DFT results

Formula	System	Method	Remark	Result
bare Cu(111)	ordered monolayer of C6H6O (R-OH → RO* + ½ H2, R = phenyl), 4.55 molecules per nm², 2 per cell	BEEF-vdW on rev-vdW-DF2 geometries	not checked against measurements	reaction energy per molecule (from the uncoated surface and the gas, negative if favourable) -0.23 eV; work function of the uncoated surface 4.99 eV
clean Pt(111)	ordered monolayer of the thiol C4H10S (R-SH → RS* + ½ H2, R = butyl), 1-molecule cell, 5 molecules/nm²	r²SCAN+rVV10 on rev-vdW-DF2 geometries	not checked against measurements	reaction energy per molecule (from the uncoated surface and the gas, negative if favourable) -1.88 eV; work function of the uncoated surface 5.84 eV
(-111) face of bare monoclinic HfO2	ordered monolayer of the thiol C6HF5S (R-SH → RS* + H*, R = pentafluorophenyl, H* on a surface anion), 3-molecule cell, 3.44 molecules/nm²	optB88-vdW on rev-vdW-DF2 geometries	not checked against measurements	reaction energy per molecule (from the uncoated surface and the gas, negative if favourable) -1.81 eV
pristine TiN(100)	ordered monolayer of the amine C8H19N (R-NH2 → RNH2*, R = octyl), 1-molecule cell, 3.74 molecules/nm²	BEEF-vdW on rev-vdW-DF2 geometries	not checked against measurements	reaction energy per molecule (from the uncoated surface and the gas, negative if favourable) -0.85 eV; work function of the uncoated surface 3.15 eV
β-Si3N4(0001) with surface densities of 6.0 nm⁻² for OH and 6.0 nm⁻² for NH	ordered monolayer of the silanetriol C11H26O3Si (O-H* + R-Si(OH)3 → O-Si(OH)2R* + H2O, R = undecyl), 2-molecule cell, 4 molecules/nm²	BEEF-vdW on rev-vdW-DF2 geometries	not checked against measurements; the silanes aren't cross-linked	reaction energy per molecule (from the uncoated surface and the gas, negative if favourable) -0.82 eV
clean W(110)	ordered monolayer of the alkyne C6H10 (R-C≡CH → RCC* + ½ H2, R = butyl), 2-molecule cell, 4.04 molecules/nm²	r²SCAN+rVV10 on rev-vdW-DF2 geometries	not checked against measurements	reaction energy per molecule (from the uncoated surface and the gas, negative if favourable) -4.29 eV; work function of the uncoated surface 5.02 eV
(-111) face of bare monoclinic ZrO2	ordered monolayer of the thiol C18H38S (R-SH → RS* + H*, R = octadecyl, H* on a surface anion), 2-molecule cell, 4.51 molecules/nm²	rev-vdW-DF2	not checked against measurements; protons moved, so the layer isn't quite the equation's product	reaction energy per molecule (from the uncoated surface and the gas, negative if favourable) -2.53 eV; reaction energy per area (from the uncoated surface and the gas, negative if favourable) -11.4 eV/nm²
bare (101)-oriented anatase TiO2 substrate	ordered monolayer of the sulfonic acid C18H38O3S (R-SO3H → RSO3* + H*, R = octadecyl, H* on a surface anion), 2-molecule cell, 3.45 molecules/nm²	BEEF-vdW on rev-vdW-DF2 geometries	not checked against measurements	reaction energy per molecule (from the uncoated surface and the gas, negative if favourable) -2.51 eV
pristine α-Al2O3(0001)	ordered monolayer of the sulfonic acid C6H6O3S (R-SO3H → RSO3* + H*, R = phenyl, H* on a surface anion), 1-molecule cell, 2.56 molecules/nm²	optB88-vdW on rev-vdW-DF2 geometries	not checked against measurements	reaction energy per molecule (from the uncoated surface and the gas, negative if favourable) -3.51 eV
(101)-oriented α-cristobalite SiO2 with 4.9 × 10¹⁴ single ≡Si-OH groups per cm²	ordered monolayer of the aminosilane C12H29NSi (O-H* + R-SiMe2(NMe2) → O-SiMe2R* + HNMe2, R = octyl), 2-molecule cell, 2.45 molecules/nm²	BEEF-vdW on rev-vdW-DF2 geometries	not checked against measurements	reaction energy per molecule (from the uncoated surface and the gas, negative if favourable) -1.32 eV
pristine Cu2O(111)	ordered monolayer of the phosphonic acid C6H2F5O3P (R-PO(OH)2 → RPO3H* + H*, R = pentafluorophenyl, H* on a surface anion), 2-molecule cell, 2.15 molecules/nm²	rev-vdW-DF2	not checked against measurements; a non-stoichiometric surface may be more stable; a proton has passed between the heads, so the equation gives their average form; includes a rearrangement of the surface	reaction energy per molecule (from the uncoated surface and the gas, negative if favourable) -2.60 eV; reaction energy per area (from the uncoated surface and the gas, negative if favourable) -5.6 eV/nm²
clean Au(111)	ordered monolayer of the thiol C10H5F17S (R-SH → RS* + ½ H2, R = 1H,1H,2H,2H-perfluorodecyl), 1-molecule cell, 2.75 molecules/nm²	r²SCAN+rVV10 on rev-vdW-DF2 geometries	not checked against measurements; without the metal adatoms that real thiolates bind; without the herringbone reconstruction	reaction energy per molecule (from the uncoated surface and the gas, negative if favourable) -1.57 eV
clean Ru(0001)	ordered monolayer of the phosphonic acid C8H19O3P (R-PO(OH)2 → RPO3H* + ½ H2, R = octyl), 1-molecule cell, 3.97 molecules/nm²	r²SCAN+rVV10 on rev-vdW-DF2 geometries	not checked against measurements	reaction energy per molecule (from the uncoated surface and the gas, negative if favourable) -2.93 eV; work function of the uncoated surface 5.17 eV
clean Co(0001)	ordered monolayer of the phosphonic acid C12H27O3P (R-PO(OH)2 → RPO3H* + ½ H2, R = dodecyl), 1-molecule cell, 3.17 molecules/nm²	optB88-vdW on rev-vdW-DF2 geometries	not checked against measurements	reaction energy per molecule (from the uncoated surface and the gas, negative if favourable) -3.09 eV
clean Ta(110)	ordered monolayer of the phosphonic acid C12H27O3P (R-PO(OH)2 → RPO3H* + ½ H2, R = dodecyl), 2-molecule cell, 3.72 molecules/nm²	optB88-vdW on rev-vdW-DF2 geometries	not checked against measurements	reaction energy per molecule (from the uncoated surface and the gas, negative if favourable) -4.32 eV
clean Mo(110)	ordered monolayer of the sulfonic acid C4H10O3S (R-SO3H → RSO3* + ½ H2, R = butyl), 2-molecule cell, 4.09 molecules/nm²	rev-vdW-DF2	not checked against measurements	reaction energy per molecule (from the uncoated surface and the gas, negative if favourable) -2.77 eV; reaction energy per area (from the uncoated surface and the gas, negative if favourable) -11.3 eV/nm²; work function of the uncoated surface 4.84 eV